DFT results

r²SCAN+rVV10 predicts that the spinel ZnSc2Se4 (100) surface has a surface energy of 0.71 J/m^2. r²SCAN+rVV10 gives the (010) surface plane of (CO2)(TeF6) (P2/m, No. 10) a surface energy of 0.11 J/m^2. r2SCAN predicts that the Zr2RuPd2 (105) surface (I4/mmm, No. 139) has a surface energy of 1.89 J/m^2. r2SCAN gives the HfSnO4 (010) surface (Amm2, No. 38) a surface energy of 1.24 J/m^2. r2SCAN predicts that the Sr2CaAlO4F (111) surface (P4/mbm, No. 127) has a surface energy of 1.15 J/m^2. r2SCAN predicts that the (310) surface of Co6Pt2Si (Cmcm) has a surface energy of 1.91 J/m^2. r2SCAN gives the SrCaOBrCl (001) surface (C2/m, No. 12) a surface energy of 0.35 J/m^2. r2SCAN gives the LaYB2O6 (100) surface (P-1, No. 2) (same facet, different termination) a surface energy of 1.05 J/m^2. r2SCAN gives the Fe3Al2Si3 (112) surface (P-4n2, No. 118) (remark: perhaps lowered by a distortion) a surface energy of 1.89 J/m^2. r²SCAN+rVV10 predicts that the Cs3BiO (11-1) surface (Cm, No. 8) (remark: may be polar) has a surface energy of 0.32 J/m^2. r2SCAN gives the HfRh (221) surface (Pm-3m, No. 221) a surface energy of 1.80 J/m^2. r2SCAN gives the LaCrSi2 (061) surface (Cmcm, No. 63) a surface energy of 1.16 J/m^2. r2SCAN gives the MgTaRuIr (111) surface (F-43m, No. 216) a surface energy of 2.89 J/m^2. r2SCAN gives the WAl3 (001) surface (C2/m, No. 12) a surface energy of 1.51 J/m^2. r2SCAN gives the (101) surface of Ni2MnGa (I4/mmm) a surface energy of 2.06 J/m^2. r2SCAN predicts that the (101) surface of Zr4Sb2O (I4/mmm) has a surface energy of 0.88 J/m^2.